## theta-aluminium oxide, N–vacancy complex (N_O–Va_Al), charge -1, spin 1/2, on the Al site with 4 O at a mean 1.77 Å and the O site with 3 Al at a mean 1.79 Å, about C1 symmetry, nucleus: Al with 5 O at 1.82 to 1.97 Å and 1 N at 2.02 Å, part of the defect, 2.02 Å from the atom with the most spin
r²SCAN on HSE06 geometries results
remark: this charge is never the stable one; the isotropic part lacks core polarization
isotropic hyperfine parameter a for ²⁷Al: -14.2 MHz
axial part b of the aluminum-27 hyperfine interaction (A∥ = A_iso + 2b): 1.20 MHz

## wurtzite aluminium nitride, Mg–Y complex (Mg_Al–Y_Al), charge +1, spin 1, about C1 symmetry, nucleus: Al with 4 N at 1.86 to 1.90 Å, 3.31 Å from the atom with the most spin
DD-PBE0 on HSE06 geometries results
remark: the isotropic part lacks core polarization
isotropic hyperfine parameter a for ²⁷Al: -14.6 MHz
axial part b of the aluminum-27 hyperfine interaction (A∥ = A_iso + 2b): 0.49 MHz